Computed values

HSE06 on r2SCAN+rVV10 geometries run on polar orthorhombic (Pca21) Hf0.5Zr0.5O2 with Sc on 6.25% of the cation sites and compensating vacancies on 1.56% of the O sites, (111) film at -2% biaxial strain, one quasi-random Hf15Zr15Sc2O63 cell, uniform polarization reversal through the tetragonal structure (remark: not checked against measurements) finished: transition-state energy for polarization switching, relative to the initial polar state = 28.7 meV per formula unit
LDA run on wurtzite GaN with 6.25% Be on the cation sublattice compensated by V_N on 2.08% of N sites, zero stress, single Ga45Be3N47 SQS, lowest-energy unconstrained switching path found, 48 f.u. reversed (remark: not checked against measurements) finished: transition-state energy for polarization switching, relative to the initial polar state = 113.4 meV per formula unit
r2SCAN+rVV10 run on (Mg, Zr)-codoped w-AlN with Mg on 12.5% and Zr on 12.5% of cation sites, zero stress, single Al36Mg6Zr6N48 SQS, lowest-energy unconstrained switching path found, 48 f.u. reversed (remark: not checked against measurements) finished: transition-state energy for polarization switching, relative to the initial polar state = 65.8 meV per formula unit
HSE06 on r2SCAN+rVV10 geometries run on cation-codoped polar orthorhombic HfO2 containing Y (3.12% of cation sites) and Nb (3.12% of cation sites), mechanically free, single SQS configuration Hf30YNbO64, uniform polarization flip, spacer layers turn polar and polar layers turn into spacers (remark: not checked against measurements; may be too low, as this method's own top may lie elsewhere; another path to the same state is lower) finished: transition-state energy for polarization switching, relative to the initial polar state = 41.7 meV per formula unit
PBEsol run on wurtzite ZnO with Be on 41.7% of the cation sites, stress-free, one quasi-random Zn28Be20O48 cell, lowest unconstrained path found for polarization reversal in 48 formula units (remark: not checked against measurements) finished: transition-state energy for polarization switching, relative to the initial polar state = 48.4 meV per formula unit
r²SCAN run on Ce-substituted Pca2₁ HfO2, 6.25% of cation sites, (111) film biaxially strained by -1%, one Hf30Ce2O64 SQS, P reversal in 32 f.u., lowest path found, path unconstrained (remark: not checked against measurements) finished: transition-state energy for polarization switching, relative to the initial polar state = 44.4 meV per formula unit
HSE06 on r2SCAN+rVV10 geometries run on polar orthorhombic (Pca21) Hf0.5Zr0.5O2 with Al on 3.12% of the cation sites, Ga on 3.12% of the cation sites and compensating vacancies on 1.56% of the O sites, stress-free, one quasi-random Hf15Zr15AlGaO63 cell, lowest unconstrained path found for polarization reversal in 32 formula units (remark: not checked against measurements) finished: transition-state energy for polarization switching, relative to the initial polar state = 27.6 meV per formula unit
r2SCAN+rVV10 run on B-substituted wurtzite GaN (8.33% cation-site substitution), (0001) film biaxially strained by -2%, one Ga44B4N48 SQS, P reversal in 48 f.u., lowest path found, path unconstrained (remark: not checked against measurements) finished: transition-state energy for polarization switching, relative to the initial polar state = 125.7 meV per formula unit
r2SCAN+rVV10 run on Ga-substituted wurtzite Al0.75Sc0.25N (16.7% cation-site substitution), (0001) film biaxially strained by -2%, one Al28Sc12Ga8N48 SQS, P reversal in 48 f.u., lowest path found, path unconstrained (remark: not checked against measurements) finished: transition-state energy for polarization switching, relative to the initial polar state = 89.6 meV per formula unit
r2SCAN+rVV10 run on strontium-doped HfO2 in the polar Pca2_1 phase, Sr on 3.12% of cation sites with compensating V_O on 1.56% of O sites, (111)-oriented film at -3% epitaxial strain, biaxial, one Hf31SrO63 special quasirandom structure, uniform switching through the Pbcm phase, oxygen ions passing through the cation planes (remark: not checked against measurements) finished: transition-state energy for polarization switching, relative to the initial polar state = 130.3 meV per formula unit, energy of the switched state referenced to the as-built state, dopants staying on the same sites = -3.0 meV per formula unit, Ps = ΔP/2 along the c axis = 62.8 μC/cm², spontaneous polarization in the film thickness direction = 37.9 μC/cm²
PBEsol run on barium-doped HfO2 in the polar Pca2_1 phase, Ba on 3.12% of cation sites with compensating V_O on 1.56% of O sites, (111)-oriented film at +1% epitaxial strain, biaxial, one Hf31BaO63 special quasirandom structure, uniform switching through the Pbcm phase, oxygen ions passing through the cation planes (remark: not checked against measurements) finished: transition-state energy for polarization switching, relative to the initial polar state = 163.2 meV per formula unit, energy of the switched state referenced to the as-built state, dopants staying on the same sites = 1.3 meV per formula unit, Ps = ΔP/2 along the c axis = 66.4 μC/cm²
LDA run on wurtzite Al0.67Sc0.33N with Ti on 6.25% of the cation sites and compensating vacancies on 2.08% of the cation sites, stress-free, one quasi-random Al28Sc16Ti3N48 cell, uniform polarization reversal through the layered hexagonal structure (remark: not checked against measurements) finished: transition-state energy for polarization switching, relative to the initial polar state = 14.9 meV per formula unit, energy of the switched state referenced to the as-built state, dopants staying on the same sites = 10.7 meV per formula unit, Ps = ΔP/2 along the c axis = 78.0 μC/cm²
PBEsol run on Yb-substituted wurtzite AlN (33.3% cation-site substitution), zero stress, single Al32Yb16N48 SQS, lowest-energy unconstrained switching path found, 48 f.u. reversed (remark: not checked against measurements) finished: transition-state energy for polarization switching, relative to the initial polar state = 45.6 meV per formula unit
HSE06 on r2SCAN+rVV10 geometries run on calcium-doped Hf0.5Zr0.5O2 in the polar Pca2_1 phase, Ca on 3.12% of cation sites with compensating V_O on 1.56% of O sites, (001)-oriented film at +2% epitaxial strain, biaxial, one Zr16Hf15CaO63 special quasirandom structure, uniform switching through the Pbcm phase, oxygen ions passing through the cation planes (remark: not checked against measurements) finished: transition-state energy for polarization switching, relative to the initial polar state = 189.4 meV per formula unit
LDA run on yttrium- and scandium-doped Pca2_1 ZrO2 with the two dopants on 6.25% and 6.25% of the cation sites respectively and 3.12% of the O sites vacant for charge compensation, zero stress, one Zr28Y2Sc2O62 SQS supercell, coherent switching, oxygen moving across the cation planes, Pbcm pathway (remark: not checked against measurements; a more distorted form of the stress-free polar phase is lower) finished: transition-state energy for polarization switching, relative to the initial polar state = 141.3 meV per formula unit, energy of the switched state referenced to the as-built state, dopants staying on the same sites = -3.7 meV per formula unit, Ps = ΔP/2 along the c axis = 72.2 μC/cm²
r²SCAN run on lanthanum- and yttrium-doped Pca2_1 Hf0.5Zr0.5O2 with the two dopants on 3.12% and 3.12% of the cation sites respectively and 1.56% of the O sites vacant for charge compensation, zero stress, single Hf15Zr15LaYO63 SQS, lowest-energy unconstrained switching path found, 32 f.u. reversed (remark: not checked against measurements) finished: transition-state energy for polarization switching, relative to the initial polar state = 40.0 meV per formula unit
PBEsol run on (Zn, Nb)-codoped w-GaN with Zn on 16.7% and Nb on 8.33% of cation sites, zero stress, one Ga36Zn8Nb4N48 SQS supercell, coherent switching path through the planar layered-hexagonal structure (remark: not checked against measurements) finished: transition-state energy for polarization switching, relative to the initial polar state = 346.5 meV per formula unit, energy of the switched state referenced to the as-built state, dopants staying on the same sites = 1.4 meV per formula unit, Ps = ΔP/2 along the c axis = 131.3 μC/cm²
r²SCAN run on polar orthorhombic (Pca21) HfO2 with Mg on 3.12% of the cation sites and compensating vacancies on 1.56% of the O sites, (111) film at +3% biaxial strain, one quasi-random Hf31MgO63 cell, uniform polarization reversal with oxygen crossing the cation planes, through Pbcm (remark: not checked against measurements) finished: transition-state energy for polarization switching, relative to the initial polar state = 185.0 meV per formula unit, energy of the switched state referenced to the as-built state, dopants staying on the same sites = -5.6 meV per formula unit, Ps = ΔP/2 along the c axis = 77.2 μC/cm²
LDA run on Gd- and F-doped o-ZrO2 (Pca2₁), Gd on 3.12% of cation sites and F on 1.56% of anion sites, stress-free, one Zr31GdO63F SQS, homogeneous ferroelectric reversal along the tetragonal-mediated path (remark: not checked against measurements) finished: transition-state energy for polarization switching, relative to the initial polar state = 37.0 meV per formula unit, energy of the switched state referenced to the as-built state, dopants staying on the same sites = 2.8 meV per formula unit, Ps = ΔP/2 along the c axis = 54.3 μC/cm²
HSE06 on r2SCAN+rVV10 geometries run on magnesium-doped Hf0.5Zr0.5O2 in the polar Pca2_1 phase, Mg on 3.12% of cation sites with compensating V_O on 1.56% of O sites, biaxially strained (0%) (001) film, single Zr16Hf15MgO63 SQS, coherent polarization reversal by exchange of the polar and nonpolar spacer layers (remark: not checked against measurements) finished: transition-state energy for polarization switching, relative to the initial polar state = 48.2 meV per formula unit
HSE06 on r2SCAN+rVV10 geometries run on polar orthorhombic (Pca21) Hf0.5Zr0.5O2 with Gd on 6.25% of the cation sites and Ta on 6.25% of the cation sites, stress-free, one quasi-random Hf14Zr14Gd2Ta2O64 cell, uniform polarization reversal through the tetragonal structure (remark: not checked against measurements; probably an upper bound) finished: transition-state energy for polarization switching, relative to the initial polar state = 47.4 meV per formula unit
PBEsol run on magnesium-doped Hf0.5Zr0.5O2 in the polar Pca2_1 phase, Mg on 6.25% of cation sites with compensating V_O on 3.12% of O sites, stress-free, one Hf15Zr15Mg2O62 SQS, homogeneous ferroelectric reversal along the tetragonal-mediated path (remark: not checked against measurements; the tetragonal structure is distorted) finished: transition-state energy for polarization switching, relative to the initial polar state = 31.8 meV per formula unit, energy of the switched state referenced to the as-built state, dopants staying on the same sites = 5.0 meV per formula unit, Ps = ΔP/2 along the c axis = 46.3 μC/cm²
HSE06 on r2SCAN+rVV10 geometries run on Sc-substituted wurtzite AlN (33.3% cation-site substitution), zero stress, one Al32Sc16N48 SQS supercell, coherent switching path through the planar layered-hexagonal structure (remark: not checked against measurements) finished: transition-state energy for polarization switching, relative to the initial polar state = 80.3 meV per formula unit
r²SCAN run on Sn-substituted Pca2₁ HfO2, 12.5% of cation sites, stress-free, one Hf28Sn4O64 SQS, homogeneous ferroelectric reversal along the tetragonal-mediated path (remark: not checked against measurements; the tetragonal structure is no minimum here, so the path may pass by others) finished: transition-state energy for polarization switching, relative to the initial polar state = 75.1 meV per formula unit, energy of the switched state referenced to the as-built state, dopants staying on the same sites = 0.7 meV per formula unit, Ps = ΔP/2 along the c axis = 47.7 μC/cm²